{"compound": "Ge3Ir2S3", "space_group": "R-3", "method": "r2SCAN meta-GGA", "shear modulus [GPa]": 86, "modulus of elasticity [GPa]": 211}
{"compound": "Ga2Te3", "space_group": "I-42d", "method": "r2SCAN+rVV10", "shear modulus [GPa]": 21, "modulus of elasticity [GPa]": 53}
{"compound": "CuMo4O12", "space_group": "P-1", "method": "r2SCAN+U", "shear modulus [GPa]": 45, "modulus of elasticity [GPa]": 115}
{"compound": "ordered Zr0.125Ti0.875N", "space_group": "Fm-3m", "method": "r2SCAN meta-GGA", "shear modulus [GPa]": 190, "modulus of elasticity [GPa]": 468}
{"compound": "TiSi2N4", "space_group": "P-3m1", "method": "r2SCAN meta-GGA", "shear modulus [GPa]": 79, "modulus of elasticity [GPa]": 189}
{"compound": "AlCuF4", "space_group": "P21/c", "method": "r2SCAN meta-GGA", "shear modulus [GPa]": 20, "modulus of elasticity [GPa]": 48}
{"compound": "SnSi2O6", "space_group": "P-1", "method": "r2SCAN+rVV10", "shear modulus [GPa]": 34, "modulus of elasticity [GPa]": 90}
{"compound": "Be4N2S", "space_group": "Fd-3m", "method": "r2SCAN+rVV10", "shear modulus [GPa]": 148, "modulus of elasticity [GPa]": 348}
{"compound": "Sc6Hf4C8Bi", "space_group": "P2/m", "method": "r2SCAN meta-GGA", "shear modulus [GPa]": 96, "modulus of elasticity [GPa]": 235}
{"compound": "PaOBr3", "space_group": "C2/m", "method": "r2SCAN+rVV10", "shear modulus [GPa]": 9, "modulus of elasticity [GPa]": 25}
{"compound": "Ni13Ca2Ba2", "space_group": "R-3m", "method": "r2SCAN meta-GGA", "shear modulus [GPa]": 13, "modulus of elasticity [GPa]": 35}
{"compound": "TaHf4C4N", "space_group": "C2/m", "method": "r2SCAN meta-GGA", "shear modulus [GPa]": 212, "modulus of elasticity [GPa]": 504}
{"compound": "HfSc2HgS6", "space_group": "I41/amd", "method": "r2SCAN meta-GGA", "shear modulus [GPa]": 24, "modulus of elasticity [GPa]": 64}
{"compound": "TaNF2", "space_group": "Pnma", "method": "r2SCAN+rVV10", "shear modulus [GPa]": 47, "modulus of elasticity [GPa]": 117}
{"compound": "Sr2LaAlO5", "space_group": "Ima2", "method": "r2SCAN+rVV10", "shear modulus [GPa]": 65, "modulus of elasticity [GPa]": 163}
{"compound": "Fe6GeTe3", "space_group": "P63/m", "method": "r2SCAN meta-GGA", "shear modulus [GPa]": 16, "modulus of elasticity [GPa]": 44}
{"compound": "RhAlBiYO6", "space_group": "P-1", "method": "r2SCAN meta-GGA", "shear modulus [GPa]": 83, "modulus of elasticity [GPa]": 220}
{"compound": "In2GaAs3", "space_group": "Imm2", "method": "r2SCAN meta-GGA", "shear modulus [GPa]": 34, "modulus of elasticity [GPa]": 85}
{"compound": "Al2Sc2Si2C5", "space_group": "R-3m", "method": "r2SCAN meta-GGA", "shear modulus [GPa]": 142, "modulus of elasticity [GPa]": 337}
{"compound": "V2SnO7", "space_group": "Pa-3", "method": "r2SCAN meta-GGA", "shear modulus [GPa]": 32, "modulus of elasticity [GPa]": 83}
{"compound": "AlNi5SiTe2", "space_group": "I4mm", "method": "r2SCAN meta-GGA", "shear modulus [GPa]": 48, "modulus of elasticity [GPa]": 126}
{"compound": "ZnAu2Cu", "space_group": "Fm-3m", "method": "r2SCAN meta-GGA", "shear modulus [GPa]": 21, "modulus of elasticity [GPa]": 60}
{"compound": "Nb8Na5O16", "space_group": "P-3m1", "method": "r2SCAN meta-GGA", "shear modulus [GPa]": 55, "modulus of elasticity [GPa]": 137}
{"compound": "NiBi", "space_group": "Pmma", "method": "r2SCAN+rVV10", "shear modulus [GPa]": 25, "modulus of elasticity [GPa]": 67}
{"compound": "Zn3FeTa2N6", "space_group": "P21", "method": "r2SCAN meta-GGA", "shear modulus [GPa]": 51, "modulus of elasticity [GPa]": 139}
{"compound": "BiRu4Zr2Sc", "space_group": "I4/mmm", "method": "r2SCAN+rVV10", "shear modulus [GPa]": 92, "modulus of elasticity [GPa]": 237}
{"compound": "GdSI", "space_group": "Pmmn", "method": "r2SCAN+rVV10", "shear modulus [GPa]": 14, "modulus of elasticity [GPa]": 34}
{"compound": "CoTbGe2", "space_group": "Cmcm", "method": "r2SCAN meta-GGA", "shear modulus [GPa]": 47, "modulus of elasticity [GPa]": 125}
{"compound": "AlGdO3 perovskite", "method": "r2SCAN meta-GGA", "shear modulus [GPa]": 123, "modulus of elasticity [GPa]": 307, "experiment": "shear modulus 120 GPa (perovskite, isotropic aggregate value)"}
{"compound": "TaK3O4", "space_group": "Pmn21", "method": "r2SCAN meta-GGA", "shear modulus [GPa]": 8, "modulus of elasticity [GPa]": 23}
{"compound": "Rb4AsBr3", "space_group": "P21", "method": "r2SCAN+rVV10", "shear modulus [GPa]": 7, "modulus of elasticity [GPa]": 18}
{"compound": "ordered Nd2YMgO5Br0.25Cl0.75", "space_group": "P1", "method": "r2SCAN+rVV10", "shear modulus [GPa]": 54, "modulus of elasticity [GPa]": 136}